Simulation summary

crystal  symmetry  method  E above hull [meV/atom]  atomisation energy per atom [eV atom⁻¹]  calculated density [g/cm^3]
Ca1 Cu1 La1 S2 Se1  Cmcm, No. 63  r2SCAN meta-GGA  69  4.90  4.46